First-principles data

formula	space group	theory	magnetic moment [Bohr magnetons per atom]
AuPt₂U₂Si	Cmcm	PBE	0.69